First-principles data

Calculations on the reaction O-H* + AlMe3 → O-AlMe2* + CH4 (AlMe3 = trimethylaluminium) at a full inhibitor layer of bis(dimethylamino)dimethylsilane (bound by SiMe2(NMe2)2 + H* → SiC4H12N* + C2H7N; 2.1 per nm²), less one molecule per cell, on amorphous SiO$_{2}$ with 4.1 OH/nm² (1.45 nm² surface unit cell, gas-phase pressure of 10 Pa) with transition-state theory on optB88-vdW//r2SCAN+rVV10 (remark: not checked against measurements; one patch of a glass that a learned potential made; the reference layer relaxed to a lower form; the slab has a lower form; with estimated vibrations) yield a log10 of net reaction events per site per second at 150 °C, disregarding competing reactions of 4.3, a log10 of net reaction events per site per second at 250 °C, disregarding competing reactions of 4.0 and a log10 of net reaction events per site per second at 350 °C, disregarding competing reactions of 3.4.